Simulation summary

## Mg2La3In in Cmmm, No. 65
DFT-PBEsol results
calculated VBM–CBM gap: 0.00 eV

## Mg2Pd2Al in Immm, No. 71
HSEsol results
calculated VBM–CBM gap: 0.00 eV

## CaFeBiHfO6 in R3, No. 146
DFT-PBEsol results
remark: not the ground state
volume: 13.2 Å³ per atom

## CsAg5Bi2 in P3m1, No. 156
r²SCAN+SOC results
density of states within about 0.2 eV of the Fermi energy: 0.343 states/eV per atom

## KZn2AlS4 in I-42m
DFT (r2SCAN) results
highest Gamma-point phonon wavenumber of the calculated cell: 459.3 1/cm

## ordered Hf0.25Zr0.75N in Pmmm, No. 47
DFT-PBEsol results
volume: 11.7 Å³ per atom

## ordered Sn0.75Ge0.25 in Fm-3m, No. 225
DFT (r2SCAN) results
volume: 24.8 Å³ per atom

## Ru2CuAl in P4mm
MS-B86bl results
volume: 13.0 Å³ per atom